Within DD-r2SCAN, a S atom occupying an O lattice site (S_{O}) in IGZO in P2/m, no. 10 (cation-ordered structure, O site coordinated by 2 Ga + 2 Zn, average distance 1.99 Å, total magnetic moment 1 μB for q = +3 and 0 μB for q = +2, metastable configuration for q = +3) (remark: one charge is never the lowest (negative U); an unsure charge correction; such values missed their lab check) is found to have a reorganization energy in charge state +3, from the optimized geometry of charge state +2 of 0.93 eV, an electron–phonon coupling strength (Huang–Rhys factor) in charge state +3, from the geometry of charge state +2 of 38, an effective mode energy in charge state +3, one-dimensional +3/+2 configuration coordinate of 19 meV, a reorganization energy in charge state +2, from the optimized geometry of charge state +3 of 1.13 eV, an electron–phonon coupling strength (Huang–Rhys factor) in charge state +2, from the geometry of charge state +3 of 49 and an effective mode energy in charge state +2, one-dimensional +3/+2 configuration coordinate of 19 meV. An Os atom occupying an Al lattice site (Os_{Al}) in corundum (aluminium oxide) (spin state with total moment 1 μB for defect charge -2 and 0 μB for defect charge -3) was studied in HSE06 (remark: one charge is never the lowest (negative U); from an extrapolated curve; such values missed their lab check), where its reorganization energy in charge state -3, from the optimized geometry of charge state -2 equals 2.81 eV. An Au atom occupying a Ga lattice site (Au_{Ga}) in wurtzite gallium(III) nitride (spin state with total moment 1 μB for defect charge -1 and 0 μB for defect charge -2) was studied in HISS (remark: such values missed their lab check), where its reorganization energy in charge state -1, from the optimized geometry of charge state -2 equals 0.61 eV, its electron–phonon coupling strength (Huang–Rhys factor) in charge state -1, from the geometry of charge state -2 equals 20, its effective mode energy in charge state -1, one-dimensional -1/-2 configuration coordinate equals 25 meV, its reorganization energy in charge state -2, from the optimized geometry of charge state -1 equals 0.59 eV, its electron–phonon coupling strength (Huang–Rhys factor) in charge state -2, from the geometry of charge state -1 equals 20 and its effective mode energy in charge state -2, one-dimensional -1/-2 configuration coordinate equals 24 meV. Hg on a lattice site (Hg_{C}) in cubic diamond (carbon) (spin state with total moment 1 μB for defect charge -1 and 0 μB for defect charge -2) was studied in HSE06 (remark: such values missed their lab check), where its reorganization energy in charge state -1, from the optimized geometry of charge state -2 equals 0.12 eV, its electron–phonon coupling strength (Huang–Rhys factor) in charge state -1, from the geometry of charge state -2 equals 3.2, its effective mode energy in charge state -1, one-dimensional -1/-2 configuration coordinate equals 37 meV, its reorganization energy in charge state -2, from the optimized geometry of charge state -1 equals 0.12 eV, its electron–phonon coupling strength (Huang–Rhys factor) in charge state -2, from the geometry of charge state -1 equals 3.2 and its effective mode energy in charge state -2, one-dimensional -1/-2 configuration coordinate equals 37 meV. Within DD-r2SCAN, a complex of H in an interstitial position and an O vacancy defect (Hᵢ–Vac_{O}) in wurtzite zinc(II) oxide in P6₃mc, no. 186 (N↑ − N↓ equivalent to 1 μB at q = +2 and 0 μB at q = +1, higher-lying local minimum at q = +1) (remark: one charge is never the lowest (negative U); the pair isn't bound at some charges; such values missed their lab check) is found to have a reorganization energy in charge state +2, from the optimized geometry of charge state +1 of 1.17 eV, an electron–phonon coupling strength (Huang–Rhys factor) in charge state +2, from the geometry of charge state +1 of 72, an effective mode energy in charge state +2, one-dimensional +2/+1 configuration coordinate of 14 meV, a reorganization energy in charge state +1, from the optimized geometry of charge state +2 of 1.17 eV, an electron–phonon coupling strength (Huang–Rhys factor) in charge state +1, from the geometry of charge state +2 of 56 and an effective mode energy in charge state +1, one-dimensional +2/+1 configuration coordinate of 18 meV. A Ga atom occupying a P lattice site (Ga_{P}) in zinc blende indium(III) phosphide in F-43m, no. 216 (spin state with total moment 2 μB for defect charge 0 and 1 μB for defect charge -1) was studied in r2SCAN (remark: the spin is unsure; such values missed their lab check), where its reorganization energy in charge state 0, from the optimized geometry of charge state -1 equals 0.20 eV, its electron–phonon coupling strength (Huang–Rhys factor) in charge state 0, from the geometry of charge state -1 equals 15, its effective mode energy in charge state 0, one-dimensional 0/-1 configuration coordinate equals 12 meV, its reorganization energy in charge state -1, from the optimized geometry of charge state 0 equals 0.23 eV, its electron–phonon coupling strength (Huang–Rhys factor) in charge state -1, from the geometry of charge state 0 equals 17 and its effective mode energy in charge state -1, one-dimensional 0/-1 configuration coordinate equals 13 meV. Within r2SCAN, O in an interstitial position (Oᵢ) in β-silicon nitride (spin state with total moment 1 μB for defect charge -1 and 0 μB for defect charge -2) (remark: one charge is never the lowest (negative U); such values missed their lab check) is found to have a reorganization energy in charge state -2, from the optimized geometry of charge state -1 of 2.03 eV. A complex of H in an interstitial position and a P atom occupying a Si lattice site (Hᵢ–P_{Si}) in 4H-silicon carbide (Si_h site, net magnetic moment 1 μB at q = +1 and 0 μB at q = 0, not the lowest-energy form but a metastable one at q = 0) was studied in DD-r2SCAN (remark: one charge is never the lowest (negative U); such values missed their lab check), where its reorganization energy in charge state +1, from the optimized geometry of charge state 0 equals 0.58 eV, its electron–phonon coupling strength (Huang–Rhys factor) in charge state +1, from the geometry of charge state 0 equals 11, its effective mode energy in charge state +1, one-dimensional +1/0 configuration coordinate equals 48 meV, its reorganization energy in charge state 0, from the optimized geometry of charge state +1 equals 0.55 eV, its electron–phonon coupling strength (Huang–Rhys factor) in charge state 0, from the geometry of charge state +1 equals 8.4 and its effective mode energy in charge state 0, one-dimensional +1/0 configuration coordinate equals 60 meV. Within DD-r2SCAN, Tc in an interstitial position (Tcᵢ) in c-silicon (spin state with total moment 0 μB for defect charge +1 and 1 μB for defect charge 0) (remark: such values missed their lab check) is found to have a reorganization energy in charge state +1, from the optimized geometry of charge state 0 of 0.02 eV, an electron–phonon coupling strength (Huang–Rhys factor) in charge state +1, from the geometry of charge state 0 of 0.55, an effective mode energy in charge state +1, one-dimensional +1/0 configuration coordinate of 29 meV, a reorganization energy in charge state 0, from the optimized geometry of charge state +1 of 0.02 eV, an electron–phonon coupling strength (Huang–Rhys factor) in charge state 0, from the geometry of charge state +1 of 0.55 and an effective mode energy in charge state 0, one-dimensional +1/0 configuration coordinate of 29 meV. Within r2SCAN, a Hf vacancy defect (Vac_{Hf}) in zircon-type hafnium orthosilicate (spin state with total moment 1 μB for defect charge +1 and 0 μB for defect charge 0) (remark: from an extrapolated curve; such values missed their lab check) is found to have a reorganization energy in charge state +1, from the optimized geometry of charge state 0 of 0.71 eV and an electron–phonon coupling strength (Huang–Rhys factor) in charge state +1, from the geometry of charge state 0 of 18. Within HISS, a Re atom occupying a Hf lattice site (Re_{Hf}) in monoclinic hafnium dioxide (spin state with total moment 3 μB for defect charge 0 and 2 μB for defect charge -1) (remark: such values missed their lab check) is found to have a reorganization energy in charge state 0, from the optimized geometry of charge state -1 of 0.93 eV, an electron–phonon coupling strength (Huang–Rhys factor) in charge state 0, from the geometry of charge state -1 of 16, an effective mode energy in charge state 0, one-dimensional 0/-1 configuration coordinate of 50 meV, a reorganization energy in charge state -1, from the optimized geometry of charge state 0 of 0.90 eV, an electron–phonon coupling strength (Huang–Rhys factor) in charge state -1, from the geometry of charge state 0 of 16 and an effective mode energy in charge state -1, one-dimensional 0/-1 configuration coordinate of 48 meV. Within r2SCAN, a Si vacancy defect (Vac_{Si}) in α-quartz silicon dioxide in P3₂21, no. 154 (N↑ − N↓ equivalent to 0 μB at q = 0 and 1 μB at q = -1, higher-lying local minimum at q = -1) (remark: a lower electronic state was found; one charge is never the lowest (negative U); such values missed their lab check) is found to have a reorganization energy in charge state 0, from the optimized geometry of charge state -1 of 2.89 eV. Within r2SCAN, a Hg atom occupying a Si lattice site (Hg_{Si}) in zinc blende Si₀.₅Ge₀.₅ (atomically ordered alloy, net magnetization 2 μB/cell (q = 0), 1 μB/cell (q = -1)) (remark: the spin is unsure; such values missed their lab check) is found to have a reorganization energy in charge state 0, from the optimized geometry of charge state -1 of 0.04 eV, an electron–phonon coupling strength (Huang–Rhys factor) in charge state 0, from the geometry of charge state -1 of 2.7, an effective mode energy in charge state 0, one-dimensional 0/-1 configuration coordinate of 15 meV, a reorganization energy in charge state -1, from the optimized geometry of charge state 0 of 0.05 eV, an electron–phonon coupling strength (Huang–Rhys factor) in charge state -1, from the geometry of charge state 0 of 2.7 and an effective mode energy in charge state -1, one-dimensional 0/-1 configuration coordinate of 17 meV. Within HISS, a Be atom occupying an In lattice site (Be_{In}) in bixbyite indium sesquioxide in Ia-3, no. 206 (In site in a shell of 6 O, mean radius 2.19 Å, charge states 0 and -1 with net moments of 1 μB and 0 μB respectively) (remark: the same atoms are lower as another defect; such values missed their lab check) is found to have a reorganization energy in charge state 0, from the optimized geometry of charge state -1 of 1.22 eV, an electron–phonon coupling strength (Huang–Rhys factor) in charge state 0, from the geometry of charge state -1 of 39, an effective mode energy in charge state 0, one-dimensional 0/-1 configuration coordinate of 28 meV, a reorganization energy in charge state -1, from the optimized geometry of charge state 0 of 1.30 eV, an electron–phonon coupling strength (Huang–Rhys factor) in charge state -1, from the geometry of charge state 0 of 38 and an effective mode energy in charge state -1, one-dimensional 0/-1 configuration coordinate of 31 meV. Within r2SCAN, a Co atom occupying a Hf lattice site (Co_{Hf}) in ordered Hf₀.₅Zr₀.₅O₂ in Pc, no. 7 (N↑ − N↓ equivalent to 2 μB at q = +1 and 3 μB at q = 0, higher-lying local minimum at q = 0) (remark: the same atoms are lower as another defect; a lower electronic state was found; from an extrapolated curve; such values missed their lab check) is found to have a reorganization energy in charge state +1, from the optimized geometry of charge state 0 of 0.93 eV and an electron–phonon coupling strength (Huang–Rhys factor) in charge state +1, from the geometry of charge state 0 of 24. Within HSE06, Zr on La's site in hexagonal La2O3 in P-3m1 (net spin 0 μB at charge +1 and 1 μB at charge 0, in a metastable form at charge +1) (remark: such values missed their lab check) is found to have a reorganization energy in charge state +1, from the optimized geometry of charge state 0 of 1.12 eV, an electron–phonon coupling strength (Huang–Rhys factor) in charge state +1, from the geometry of charge state 0 of 33, an effective mode energy in charge state +1, one-dimensional +1/0 configuration coordinate of 29 meV and an effective mode energy in charge state 0, one-dimensional +1/0 configuration coordinate of 27 meV. Ru on Ga's site in zinc-blende GaAs in F-43m (net spin 0 μB at charge +1 and 1 μB at charge 0) was studied in r2SCAN (remark: such values missed their lab check), where its reorganization energy in charge state +1, from the optimized geometry of charge state 0 equals 0.14 eV, its electron–phonon coupling strength (Huang–Rhys factor) in charge state +1, from the geometry of charge state 0 equals 9.4, its effective mode energy in charge state +1, one-dimensional +1/0 configuration coordinate equals 13 meV, its reorganization energy in charge state 0, from the optimized geometry of charge state +1 equals 0.14 eV, its electron–phonon coupling strength (Huang–Rhys factor) in charge state 0, from the geometry of charge state +1 equals 9.5 and its effective mode energy in charge state 0, one-dimensional +1/0 configuration coordinate equals 14 meV. H in an interstitial position (Hᵢ) in wurtzite aluminum nitride (N↑ − N↓ equivalent to 0 μB at q = +1 and 1 μB at q = 0, higher-lying local minimum at q = 0) was studied in DD-r2SCAN (remark: one charge is never the lowest (negative U); from an extrapolated curve; such values missed their lab check), where its reorganization energy in charge state 0, from the optimized geometry of charge state +1 equals 1.41 eV and its electron–phonon coupling strength (Huang–Rhys factor) in charge state 0, from the geometry of charge state +1 equals 31. Within DD-r2SCAN, a W atom occupying a Zr lattice site (W_{Zr}) in monoclinic zirconium oxide in P2₁/c, no. 14 (spin state with total moment 2 μB for defect charge 0 and 3 μB for defect charge -1) (remark: from an extrapolated curve; such values missed their lab check) is found to have a reorganization energy in charge state -1, from the optimized geometry of charge state 0 of 1.33 eV and an electron–phonon coupling strength (Huang–Rhys factor) in charge state -1, from the geometry of charge state 0 of 45.